Calculated properties

Compound  Case  Functional  Remark  ΔE_seg,FS from substitutional bulk Ir, solute in as-cleaved position, negative if bound [eV]
Ir (fcc) sigma-3 (112)[1-10] symmetric tilt grain boundary containing O  one solute atom per 0.72 nm²  r2SCAN meta-GGA  not checked against measurements  -3.56